DFT results

Crystal  Symmetry  System  Theory  Remark  Result
In3GaP4  I-42m  -  r2SCAN meta-GGA  -  cell parameter a 5.794 Å; cell length c 11.57 Å
ordered Sn0.5Si1.5GeC  Pm, no. 6  -  HSEsol  -  DOS within ~0.4 eV of EF 0.042 states/eV per atom
Ti3As  I-4, no. 82  Nb-for-Ti substitution (Nb_Ti) (next to 2 As and 10 Ti), 1-in-24 replacement  r2SCAN meta-GGA  -  DOS within ~0.4 eV of EF 0.776 states/eV per atom
Mo2Pd3  I4/mmm  (101) surface, 8.1 Å film  r2SCAN meta-GGA  -  mean nearest-neighbour (NN) spacing 2.623 Å; z_max − z_min of the slab's atomic positions 7.197 Å; smallest interatomic separation 2.460 Å
Ag4Zn4InGa3  P3m1  -  PET-MAD-S 1.6 (machine-learned potential)  -  average volume per atom 17 Å³/atom
TiCoPtGa  R3m  Al substituting for Ga, 1 in 8  r2SCAN meta-GGA  -  substitutional energy -0.6 eV
Al2Ti2Hf  -  thin (100)-oriented layer, roughly 7 angstroms thick, using the ordered phase's crystallographic axes, outermost aluminum atoms replaced by indium  HSE06 hybrid DFT  -  electron work function 4.0 eV
Rh3La2Ge  R-3m, no. 166  neutral antisite La on the Rh sublattice (La_Rh), 24-atom supercell, referenced to the pure elements  PET-OMat-S (machine-learned potential)  -  formation enthalpy 3.0 eV
3R-indium monoselenide  -  vanadium-for-Se substitution (site 1 of 2), 1-in-14 replacement  DD-r2SCANH  -  total magnetization of the cell 5 Bohr magnetons; largest atomic spin magnetic moment 3.244 Bohr magnetons
LaAg2SnGe  I4mm  Ga substituting for Ge, 1 in 5  DFT (PBEsol)  -  substitutional energy 0.0 eV
Ta2O5 (tantalum pentoxide)  Cmmm, no. 65  neutral interstitial Au (Au_i), 28-atom supercell, referenced to the pure elements  PET-OMAD-S (machine-learned potential)  -  formation enthalpy 2.8 eV
Au5Cu4Ge  P4/mmm  (110) surface, 4.4 Å film  HSE06 hybrid DFT  -  DOS within ~0.2 eV of EF 0.298 states/eV per atom
ordered Cd0.6Zn0.4S  C2, no. 5  (100) surface plane, slab thickness = 17.9 Å  r2SCAN meta-GGA  -  surface energy σ 0.9 J m⁻²
LaAlGe (lanthanum aluminum germanide)  P63/mmc, no. 194  Zr-for-La substitution (Zr_La) (site 1 of 2), 1-in-12 replacement  HSE06 hybrid DFT  -  substitutional energy 1.8 eV
VMoNb2S8  P-6m2, no. 187  Sb-for-S substitution (Sb_S) (site 1 of 4), doped with 12.5% antimony  PBEsol+DMFT  -  maximum long-time d-shell magnetic moment in the paramagnetic phase 0.541 Bohr magnetons; maximum equal-time d-shell moment 1.831 Bohr magnetons
SnTeS4  C2/m  sheet, 2 layers  SG4  -  ionization potential 5.7 eV
Ni2CoMoSi5  I-4m2, no. 119  -  DFT-LDA  -  theoretical E_gap 0.0 eV
WNbHfC3  P3m1, no. 156  (11-20) surface plane, slab thickness = 6.3 Å  r2SCAN meta-GGA  -  surface energy σ 3.1 J m⁻²
GaMn6ScGe5  P-6m2, no. 187  neutral vacant Ge site (Vac_Ge) (site 1 of 4), 39-atom supercell, referenced to the pure elements  DFT-LDA  doubtful: it includes the strain energy of another functional's geometry  formation enthalpy 3.8 eV
InPd2Zr  -  thin (110)-oriented layer, approx. thickness 9 Å, Cd instead of the outermost In  HSE06 hybrid DFT  -  DOS within ~0.2 eV of EF 0.409 states/eV per atom
ordered Mg0.2Cd0.8O  I4/mmm, no. 139  (110) surface plane, slab thickness = 4.6 Å  r2SCAN+D4  -  surface energy σ 0.9 J m⁻²
Li2H6PtO6  P-3, no. 147  free-standing 2D crystal, 1 ML  r2SCAN+D3(BJ)  -  cleavage energy 0.9 J m⁻²
SnSSe  P2/m, no. 10  free-standing 2D crystal, 1 ML  PET-OMat-S+D3(BJ) (machine-learned potential)  -  cleavage energy 0.3 J m⁻²
hexagonal InGaO3  P63/mmc  Lu substituting for In, 1 in 6  mBEEF  doubtful: it includes the strain energy of another functional's geometry  substitutional energy -4.9 eV
fluorite-type Sn2Pt  Fm-3m, no. 225  Lu-for-Pt substitution (Lu_Pt), 1-in-8 replacement  DFT (PBEsol)  -  DOS within ~0.4 eV of EF 0.389 states/eV per atom
ordered Nb2Mn3Si0.5Ge0.5  P-3m1, no. 164  -  PBEsol+SOC  -  net magnetic moment μ 0.5 μ_B/atom
CdPbOCl2  P21/c, no. 14  (010) surface plane, slab thickness = 6.0 Å  HSE06 hybrid DFT  -  ionization potential 7.8 eV
ordered In0.5Ga0.5As0.75Sb0.25  Pmm2, no. 25  neutral vacant Ga site (Vac_Ga) (next to 4 As), 32-atom supercell, referenced to the pure elements  PET-OMat-S+D3(BJ) (machine-learned potential)  -  formation enthalpy 2.6 eV
Ta4Nb  I4/m  -  HISS  -  DOS within ~0.2 eV of EF 0.999 states/eV per atom
MoV2Nb  P4/mmm, no. 123  (110) surface plane, slab thickness = 6.5 Å  DFT (PBEsol)  -  electron work function 4.7 eV
SnVS4  P2/c, no. 13  neutral antisite S on the Sn sublattice (S_Sn), 24-atom supercell, referenced to the pure elements  r2SCAN meta-GGA  doubtful: it includes the strain energy of another functional's geometry  formation enthalpy 2.5 eV
Ti5P3  P63/mcm, no. 193  neutral vacant P site (Vac_P), P-rich environment, 32 atoms per supercell  PET-OMAD-S (machine-learned potential)  -  formation enthalpy 4.1 eV